Within MEAM (force field), Al6Co5 in Immm is found to have a bulk modulus B0 of 144 GPa. AgAu2Sc3 in P4/mmm was studied in r²SCAN, where its bulk modulus B0 equals 106 GPa. Within PBEsol, MnFe5Co6 in Cmmm (remark: doubtful) is found to have a bulk modulus B0 of 130 GPa. Within MACE-MPA-0 (machine-learned potential), PNi2GaO6 in R3 is found to have a bulk modulus B0 of 199 GPa. Sn2TeSe6 in P-31m was studied in rev-vdW-DF2, where its bulk modulus B0 equals 29 GPa. PtPdCo6Ti8 in P2/m was studied in PBEsol (remark: doubtful), where its bulk modulus B0 equals 173 GPa. Within PBEsol, In3AlMo2Sc in Cmmm (Cmmm order with 50% unlike pairs) is found to have a bulk modulus B0 of 128 GPa. Within GAM, MgHgSn2As4 in I-4 is found to have a bulk modulus B0 of 39 GPa.